Computed values

Calculations on In3Pt2RhLa3 (#189) with r²SCAN yield an electrons per atom (filled shells, Pt 5d) of 8.9, a band centre from the Fermi level (filled shells, Pt 5d) of -3.29 eV, an electrons per atom (filled shells, In 5s) of 1.1, a band centre from the Fermi level (filled shells, In 5s) of -5.63 eV, an electrons per atom (filled shells, In 5p) of 2.0 and a band centre from the Fermi level (filled shells, In 5p) of -2.37 eV.
With r2SCAN+rVV10, we obtain for AlCuCaSr (#160) an electrons per atom (filled shells, Cu 3d) of 9.8, a band centre from the Fermi level (filled shells, Cu 3d) of -3.18 eV, an electrons per atom (filled shells, Al 3p) of 3.2 and a band centre from the Fermi level (filled shells, Al 3p) of -1.74 eV.